Calculated properties

compound & case & theory & remark & result \\
\hline
bare TiN(100) surface & TiBr4 adsorbed on a full inhibitor layer of butanethiol (bound by BuSH → C4H9S* + ½ H2; 5.6 per nm²), less one molecule per cell,, 1.78 nm² slab cell, gas phase at 10 Pa & transition-state theory on r²SCAN+rVV10 & not checked against measurements; the reference layer relaxed to a lower form; with estimated vibrations & log10 of the fractional coverage of physisorbed or chemisorbed intact molecules in equilibrium with the gas at 400 °C, not counting reactions -10.2 \\
clean W(110) & tricarbonyl(cycloheptatriene)molybdenum adsorbed on a full inhibitor layer of ethanol (bound by EtOH → C2H5O* + ½ H2; 6.7 per nm²), 1.48 nm² slab cell, gas phase at 10 Pa & transition-state theory on rev-vdW-DF2//r²SCAN+rVV10 & not checked against measurements; with estimated vibrations & log10 of the fractional coverage of physisorbed or chemisorbed intact molecules in equilibrium with the gas at 250 °C, not counting reactions -9.9 \\
OH-covered m-HfO$_2$($\bar{1}$11) (terminal hydroxyls: 2.3 nm⁻², bridging hydroxyls: 2.3 nm⁻²) & tetrakis(ethylmethylamido)hafnium adsorbed, 1.31 nm² slab cell, gas phase at 10 Pa & transition-state theory on HSE06-D3(BJ)//r²SCAN+rVV10 & not checked against measurements & log10 of the fractional coverage of physisorbed or chemisorbed intact molecules in equilibrium with the gas at 250 °C, not counting reactions 0.0 \\
dried amorphous SiO2, with strained, exposed Si and 1.4 free OH per nm² & bis(ethylcyclopentadienyl)ruthenium adsorbed on a full inhibitor layer of butanethiol (bound by BuSH → C4H9S* + H*; 0.7 per nm²), 1.45 nm² cell, gas at 10 Pa & transition-state theory on rev-vdW-DF2//r²SCAN+rVV10 & not checked against measurements; one patch of a glass that a learned potential made; the slab has a lower form; with estimated vibrations & log10 of the fractional coverage of physisorbed or chemisorbed intact molecules in equilibrium with the gas at 250 °C, not counting reactions -7.3 \\